DFT results

Calculations on a sheet of 3R-MoSe2 in R3m (1 layer) with r²SCAN+rVV10 yield an ionization energy of 5.5 eV. With r²SCAN+D3(BJ), we obtain for a neutral vacant gallium site in Ga2InP3 in I-4m2 (30-atom host supercell, chemical potentials taken from the elemental phases) (remark: doubtful: it includes the strain energy of another functional's geometry) a formation energy E_f of 5.0 eV. With RPBE, we obtain for bismuth at the manganese position in MnMgSeTe in Pm (1 in every 8 substituted) (remark: doubtful: it includes the strain energy of another functional's geometry) an energy of substitution of 1.4 eV. Calculations on vanadium at the titanium position in TiZrHfN3 in P3m1 (biaxial ε∥ = +3% on (0001), doping level 1/4) with GGA-PBEsol yield an energy of substitution of 1.7 eV. Experiment gives Ag (phase not stated) a work function of 4.64 eV (one particular crystal face). With RPBE, we obtain for a (0001)-oriented 4H-Ag surface in P6_3/mmc (thickness t = 7.2 Å) a vacuum work function of 4.3 eV. With GGA-PBEsol, we obtain for a neutral C vacancy (site 1 of 2) in 4H-SiC in P63mc (32-atom cell, C-rich) a formation energy E_f of 4.0 eV. With WC, we obtain for a sheet of 3R-MoSSe in R3m (2 layers) (remark: doubtful) an electron affinity (EA) of 3.8 eV. When In0.5Ga0.5P (phase not stated) is measured, the band gap is 1.83 eV (p-type layer in tandem cell). With LDA, we obtain for CuAu-ordered In0.5Ga0.5P in P-4m2 a calculated band-gap energy of 0.9 eV. With MACE-MPA-0 (machine-learned potential), we obtain for a neutral interstitial lithium atom in Ba2OI2 in Ibam (30-atom host supercell, chemical potentials taken from the elemental phases) a formation energy E_f of 0.9 eV. With SCAN, we obtain for SiAs2O7 in P63/m (remark: doubtful: it includes the strain energy of another functional's geometry) a formation energy from the elements of -1.8 eV atom⁻¹. With GGA-PBEsol, we obtain for ordered ZnS0.6Te0.4 in C2 a formation energy from the elements of -0.6 eV atom⁻¹. Calculations on MoW2Si6 in I4/mmm with GGA-PBEsol yield an a-axis length of 3.201 Å, a unit-cell parameter c of 23.45 Å, a ρ of 8.735 g/cm^3, a mean distance to the closest neighbouring atom of 2.590 Å and a shortest nearest-neighbor distance of 2.571 Å. Calculations on a neutral silicon-on-zirconium antisite defect in ZrCo2Si2 in I4/mmm (supercell size: 25 atoms) with GGA-PBEsol yield a mean outward displacement of first-shell atoms from the defect site of 0.001 Å and a maximum change in position of a host atom of 0.061 Å. Calculations on a nanosheet of WS3 in P4/ncc (3-layer stack) with HSE06@PBE yield a calculated minimum direct energy gap of 1.554 eV. With MS2, we obtain for SnGeSi in P1 a calculated largest Eg near the Fermi energy of 0.306 eV and a calculated occupied-unoccupied gap of 0.306 eV. Experiment gives SiO2 (amorphous) an ionisation energy of 9.4 eV. With GGA-PBEsol, we obtain for a (001)-oriented α-cristobalite SiO2 surface in P4_12_12 (thickness t = 10.6 Å) an ionization energy of 8.1 eV. When PbSe (Fm-3m) is measured, the electron affinity is 4.2 eV. With LDA, we obtain for a (110)-oriented B1 PbSe surface (thickness t = 13.2 Å) an electron affinity (EA) of 4.1 eV. Calculations on P substituting for C in Hf2CH in R-3m (1 in 7) with PET-MAD-S 1.6 (machine-learned potential) yield an energy of substitution of 0.7 eV. With rVV10, we obtain for HfTaS2Te2 in P2/m a DOS within ~0.2 eV of EF of 0.485 states/eV per atom. Calculations on gold at the mercury position (next to 1 S and 3 Se) in Zn2HgS2Se in P3m1 (1 in every 6 substituted) with GGA-PBE yield an a-axis length of 3.968 Å, a unit-cell parameter c of 20.27 Å, a mean distance between the dopant and its 4 nearest neighbours of 2.562 Å and a change in average atomic volume of -1.581 %. With LDA, we obtain for a nanosheet of ordered GaTe0.5Se0.5 in R3m (3-layer stack) (remark: doubtful) an electron affinity (EA) of 4.1 eV. With r²SCAN, we obtain for the (11-20) surface of Ge6SiC in P3m1 (9.6 Å film) (remark: doubtful: it includes the strain energy of another functional's geometry) an E_surf of 0.8 J m-2. Calculations on Li2CoAlO4 in C2/m with PBEsol0 yield a calculated band-gap energy of 5.2 eV. With PET-OMat-S (machine-learned potential), we obtain for a (11-20)-oriented ordered GaP0.5As0.5 surface in R3m (thickness t = 3.9 Å) an E_surf of 0.5 J m-2.